DFT results

trifluoroacetylacetone (enol) adsorbed on Ru(0001), with a quarter layer of O in hcp hollows (2×2), coverage 0.99 per nm², intact
functional: rev-vdW-DF2
remark: not checked against measurements
adsorption energy (negative if bound): -1.13 eV

Mo(CO)6 on 2×1-reconstructed Si0.5Ge0.5(100) with both atoms of each dimer capped by one Cl, coverage 0.82 per nm², intact
functional: rev-vdW-DF2//r2SCAN+rVV10
remark: not checked against measurements; one random arrangement of the alloy
adsorption energy (negative if bound): -0.31 eV

AlMe3 adsorbed on amorphous HfO2 with 6.7 OH per nm², coverage 0.84 per nm², intact
functional: ωB97M-V//r2SCAN+rVV10
remark: not checked against measurements; one small patch, and a learned potential made the glass; counts from the monomer, though the vapour can be largely dimers; a bond of the surface opens
adsorption energy (negative if bound): -1.65 eV

aniline adsorbed on amorphous InGaZnO4 with 6.9 OH per nm², coverage 0.86 per nm², intact
functional: rev-vdW-DF2//r2SCAN+rVV10
remark: not checked against measurements; one small patch, and a learned potential made the glass; the surface is metastable, as it has a lower form
adsorption energy (negative if bound): -0.99 eV

H2O/α-cristobalite SiO2(101) with 4.9 NH2 nm⁻², coverage 0.61 per nm², intact
functional: RPA@PBEsol//r2SCAN+rVV10
remark: not checked against measurements; the surface is metastable, as it has a lower form
adsorption energy (negative if bound): -0.44 eV

atomic I adsorbed on Si-terminated tetragonal MoSi2(112) precovered with 12.1 O per nm², 1.24 nm² cell
functional: r2SCAN+rVV10//rev-vdW-DF2
remark: the same calculation in rev-vdW-DF2 missed its lab check on clean surfaces; the surface itself rearranges; the layer has a lower arrangement that the search missed; may include a further rebuilding of the surface
adsorption energy (negative if bound): -2.22 eV
change in adsorption energy from the clean surface (positive if weaker): 0.58 eV

InMe3 adsorbed on Si(111), with one Cl on each top Si atom, coverage 0.87 per nm², intact
functional: RPBE-D3//r2SCAN+rVV10
remark: not checked against measurements; at best metastable, as a reacted form is lower in r2SCAN+rVV10
adsorption energy (negative if bound): -0.41 eV

SiH(NMe2)3 adsorbed on bare monoclinic ZrO2(-111), coverage 0.75 per nm², intact
functional: RPBE-D3//r2SCAN+rVV10
remark: not checked against measurements
adsorption energy (negative if bound): -1.41 eV